{"formula": "gaseous Rh(N(CH3)2)Cl2", "xc": "PW6B95-D3(BJ)//ωB97X-D3(BJ)", "remark": "a ground state's spin is unsure", "singlet–triplet splitting E(S) − E(T) [kJ mol⁻¹]": -1.3}
{"formula": "gaseous Pt(OOH)F5", "xc": "PBE0-D3(BJ)//ωB97X-D3(BJ)", "remark": "the singlet is spin-contaminated, so the true gap may be twice this; a species has a lower, rearranged form; strong spin-orbit coupling is left out", "singlet–triplet splitting E(S) − E(T) [kJ mol⁻¹]": 2.1}
{"formula": "gaseous PtOCl2(CO)2", "xc": "PW6B95-D3(BJ)//ωB97X-D3(BJ)", "remark": "the singlet is spin-contaminated, so the true gap may be twice this; a species has a lower, rearranged form; strong spin-orbit coupling is left out", "singlet–triplet splitting E(S) − E(T) [kJ mol⁻¹]": 8.0}